DFT results

According to r2SCAN+D3(BJ), an isolated sheet of LuScS2Br2 [Pmm2] (1 monolayer) has a mean electron mass of 1.00 m_e.
According to MGGAC, Bi5AsSb2Se4Te8 [Pm] has a mean electron mass of 0.37 m_e.
At the r2SCAN+D3(BJ)-ATM level, Sc2O2ClBr [Pmm2] (remark: doubtful) shows a mean electron mass of 1.72 m_e.
At the LDA level, a sheet of Sb2S3 [P21/m] (1 layer) shows a mean electron mass of 0.15 m_e.
According to LDA, a sheet of CoAsO4 [C2/m] (2 layers) has a mean electron mass of 0.83 m_e.
According to TASK, Au4GeO4 [P42/n] has a mean electron mass of 0.70 m_e.
At the HLE16 level, a sheet of alpha-MgCl2 [R-3m] (1 layer) shows a mean electron mass of 0.55 m_e.
According to PBEsol, In6Al3GaP2As8 [C2] has a mean electron mass of 0.04 m_e.
According to vdW-DF2, Rb6TeSe5 [P31m] has a mean electron mass of 0.42 m_e.
According to r2SCAN+D3(BJ), a sheet of InSiS3 [C2/m] (2 layers) has a mean electron mass of 0.51 m_e.
According to LDA, InAlS3 [Cmc21] has a mean electron mass of 0.28 m_e.
According to LAK, Cd4TeS2Se [Cm] has a mean electron mass of 0.14 m_e.
At the GFN1-xTB (tight binding) level, B4AsP3 [P-43m] shows a mean electron mass of 0.44 m_e.
According to OFR2, GaAl4P2Sb3 [Cm] has a mean electron mass of 0.33 m_e.
According to LDA, CdSn2O2Br2 [C2/m] has a mean electron mass of 0.43 m_e.
According to PBEsol, Ti2Ni2AlBi [I-42d] has a mean electron mass of 0.73 m_e.